DFT results

Compound  Symmetry  System  Method  Defect formation energy [eV]
bixbyite indium(III) oxide  Ia-3  neutral Vac_In (site 2 of 2), in the indium-rich limit, using a cell of 40 atoms  PET-OMat-S (machine-learned potential)  8.75